Computed values

aluminum oxide chloride (AlOCl) [Pmmn]; r²SCAN0; calculated minimum vertical gap between the valence and conduction bands: 8.93 eV